Computed values

At the r2SCAN meta-GGA level, Nb2Ir3Co3 (space group P-6m2) (on the lattice of Mo2Ir3Co3) shows a mean distance to the nearest neighbour of 2.621 Å and a mean distance from the Nb site to its 12 nearest neighbours of 2.672 Å.
At the r2SCAN meta-GGA level, a sheet of Hf4Se3Te5 (+0.75% biaxial strain in its plane) shows a mean distance to the nearest neighbour of 2.762 Å, a height between the outermost atoms of 3.611 Å, a shortest distance from Se to its first shell of neighbours of 2.666 Å and a longest distance from Se to its first shell of neighbours of 2.681 Å.
At the r2SCAN meta-GGA level, Zr3Co2Ga3 (space group P-62m) (+4.5% shear strain between [1-100] and [0001]) shows a mean distance to the nearest neighbour of 2.614 Å, a shortest distance from Co to its first shell of neighbours of 2.572 Å and a longest distance from Co to its first shell of neighbours of 2.683 Å.
According to r2SCAN meta-GGA, Cd6Si2NF (space group Fm-3m) (on the lattice of Ca6Si2NF) has a mean distance to the nearest neighbour of 2.546 Å and a mean distance from the Cd site to its 2 nearest neighbours of 2.381 Å.
According to r2SCAN meta-GGA, YPb3 (space group Pm-3m) (on the lattice of CaPb3) has a mean distance to the nearest neighbour of 3.480 Å and a mean distance from the Y site to its 12 nearest neighbours of 3.480 Å.
According to r2SCAN meta-GGA, RhPt5Ru4 (space group P4/mmm) (on the lattice of RhPt5Cu4) has a mean distance to the nearest neighbour of 2.651 Å and a mean distance from the Ru site to its 12 nearest neighbours of 2.684 Å.
According to HSE06 hybrid DFT, Sr2CaMgCl8 (space group Cmmm) (+2% biaxial strain in the (100) plane, other dimensions held) has a mean distance to the nearest neighbour of 2.667 Å, a shortest distance from Cl to its first shell of neighbours of 2.545 Å and a longest distance from Cl to its first shell of neighbours of 2.987 Å.
At the r2SCAN meta-GGA level, a sheet of TiS2 (+1% biaxial strain in its plane) shows a mean distance to the nearest neighbour of 2.432 Å, a height between the outermost atoms of 2.779 Å, a shortest distance from S to its first shell of neighbours of 2.432 Å and a longest distance from S to its first shell of neighbours of 2.432 Å.
According to r2SCAN meta-GGA, Nb15V (space group Cmmm) (+2.25% shear strain between [001] and [100]) has a mean distance to the nearest neighbour of 2.798 Å, a shortest distance from V to its first shell of neighbours of 2.763 Å and a longest distance from V to its first shell of neighbours of 2.841 Å.
According to r2SCAN meta-GGA, TiSn2 (space group Fddd) (on the lattice of MoSn2) has a mean distance to the nearest neighbour of 2.805 Å and a mean distance from the Ti site to its 10 nearest neighbours of 2.834 Å.
According to r2SCAN meta-GGA, ZnCdHg3S2Te3 (space group Pm) (+1% biaxial strain in the (001) plane, other dimensions held) has a mean distance to the nearest neighbour of 2.628 Å, a shortest distance from S to its first shell of neighbours of 2.327 Å and a longest distance from S to its first shell of neighbours of 2.748 Å.
According to DFT (PBEsol), Hf6TiMnPd4 (space group I4mm) (+4.5% shear strain between [110] and [001]) (remark: not the ground state) has a mean distance to the nearest neighbour of 2.721 Å, a shortest distance from Ti to its first shell of neighbours of 2.614 Å and a longest distance from Ti to its first shell of neighbours of 3.385 Å.